First-principles data

Within ωB97M-V/SMD//B3LYP-D4, the aqueous SiH2(GeH3)-GeH3 + NH2O⁻ reaction (Si–Ge cleavage, SiGe cluster model) (microsolvated by 3 extra waters, 1 mol/L etchant, associative route) (remark: this method missed its lab check; ωB97M-V's barriers for Ge and SiGe are far above those from measured etch rates) is found to have a largest free energy barrier at 25 °C measured from the reactants or any preceding minimum of 33.2 kJ/mol, a log10(k_Eyring/s⁻¹) per bond at 25 °C with 1 mol/L etchant of 7.0 and a decimal logarithm of the second-order Eyring rate coefficient per bond in dm³ mol⁻¹ s⁻¹ at 25 °C and infinite dilution of 7.0. CH3CH2I* → CH2CH2I* + H* on Rh(111) precovered with 3.0 PF3/nm² (supercell area of 1.01 nm²) was studied in r2SCAN+rVV10//rev-vdW-DF2 (remark: the same calculation in rev-vdW-DF2 missed its lab check on clean surfaces' barriers; any barrier to entering the layer is left out; the slab's lower magnetic state isn't used; further bonds break past the saddle), where its apparent activation energy relative to the gas-phase reactant equals -0.81 eV. The band of the Si-O stretch of O bonded to Si and Zn (mixed with the Zn-O stretch of O bonded to Si and Zn; one mode per cell) at the reacting site before the step Zn-O-H* + HfCl4 → Zn-O-HfCl3* + HCl (earlier: ZnMe2 binds at O-H and loses Me as CH4, then H2O replaces the grafted group's Me with OH, releasing CH4) on OH-terminated α-cristobalite SiO2(101) with 4.9 single Si-OH groups per nm² (1.6 nm² surface cell) was studied in DFT-PBEsol (remark: not checked against measurements; rough, from few k-points), where its in-plane IR intensity per cell (x + y) equals 150 km/mol. Within DFT (r2SCAN), a Zn atom (bonded to 5 O; 3.92 Å from the defect) at an O vacancy (charge +2; the missing O was bonded to 2 In and 2 Zn; nearest metals In at 1.8 Å, Zn at 2.0 Å, Zn at 2.3 Å, In at 3.0 Å and Ga at 3.3 Å) in amorphous oxide with a metal composition of In:Ga:Zn = 2:3:1 (remark: such values missed their lab check; a learned potential made the glass) is found to have a ⁶⁷Zn C_Q of 20.5 MHz and an EFG asymmetry parameter η of 0.77. Ge(100)-(2×1):H (one H on each dimer atom) with 3.1 H per nm² replaced by F (1.28 nm² supercell) was studied in r2SCAN+rVV10 (remark: from a provisional projection), where its mean ICOHP per F–Ge bond, added F with 1 Ge neighbours equals -6.80 eV and its average F–Ge ICOBI of added F atoms coordinated to 1 Ge equals 0.67. Within rev-vdW-DF2, SiHCl3* → SiHCl2* + Cl* on tetragonal MoSi2(112), Si-terminated, 4.0 N(CH3)2 nm⁻² precoverage (supercell area of 1.24 nm²) (remark: this method missed its lab check on clean surfaces' barriers; the barrier may be too low, as DFT didn't follow the whole path) is found to have an activation barrier relative to the adsorbed reactant of 1.07 eV, a reverse barrier height, Eb,rev, from products at infinite separation on the surface of 1.49 eV and an apparent activation energy relative to the gas-phase reactant of 0.76 eV. Within harmonic transition-state theory on RPBE//rev-vdW-DF2, the elementary step CHCC* → CH* + C2* over Al/Cu-terminated η2-CuAl(001) with lattice axes ordered b < c < a (remark: the surface itself rearranges; a much lower path may exist) is found to have a log10(kf/s⁻¹) at 200 °C of -8.6, a log10(kf/s⁻¹) at 300 °C of -4.8, a log10(kf/s⁻¹) at 400 °C of -2.1 and a log10(k_rev/s⁻¹) at 300 °C, per site at unit coverages of -0.5. He trapped at a vacancy of Mo in Mo3Al (space group Pm-3n) (He next to 10 Mo and 4 Al) was studied in DFT (r2SCAN) (remark: not checked against measurements), where its interstitial He–vacancy binding energy without zero-point correction (positive = attractive) equals 3.59 eV and its vacancy trapping energy of interstitial helium with zero-point correction (positive when trapping is favorable) equals 3.60 eV.